Compound  Symmetry  Case  Method  Remark  Formation enthalpy [eV]
Ru₅CoAl₆  #123  neutral aluminum vacancy (14-fold site), 24 atoms per supercell, pure elements as reference  TM  doubtful: it includes the strain energy of another functional's geometry  4.79
ordered In₀.₃₇₅Ga₀.₆₂₅P₀.₆₂₅As₀.₃₇₅  #25  neutral arsenic vacancy (next to 4 In), 32 atoms per supercell, pure elements as reference  DFT (r2SCAN)  doubtful  2.38
Hf₂TiSSe₅  #156  neutral sulfur vacancy, 36 atoms per supercell, pure elements as reference  vdW-DF-cx  doubtful: it includes the strain energy of another functional's geometry  4.70
ZrTiGe4O12  C2  neutral Ti interstitial, 36-atom cell, from the pure elements  DFT-PBEsol  doubtful  -1.41
RhCo₆Pt  #123  neutral cobalt vacancy (next to 8 Co, 2 Pt and 2 Rh), 32 atoms per supercell, pure elements as reference  DFT-PBEsol  -  1.78
Mg₂Sc₂Cu  #139  neutral magnesium vacancy, 25 atoms per supercell, pure elements as reference  DFT (r2SCAN)  -  1.41
ordered Mg₀.₅Zn₀.₅O  #113  neutral magnesium vacancy (site 2 of 2), 32 atoms per supercell, pure elements as reference  DFT (r2SCAN)  -  8.53
ordered Sn₀.₅Ge₀.₂₅Si₀.₂₅  #187  neutral interstitial lithium, 32 atoms per supercell, pure elements as reference  r2SCAN+rVV10  doubtful: it includes the strain energy of another functional's geometry  -0.13